When CeNi in #63 is calculated with PET-OMat-S (machine-learned potential), the atomic volume is 20.2 A^3/atom.
When Sc4Hf2TlIn in #123 (ε_biax = +0.75% in the (001) plane) is calculated with HSE12s, the atomic volume is 23.4 A^3/atom.
We ran PBEsol on Sn5S2SeTe2 in #166 (pressure: 2 GPa) and found that its atomic volume is 26.1 A^3/atom.
When Lu4P3Bi in #221 is calculated with SOGGA11, the atomic volume is 24.2 A^3/atom.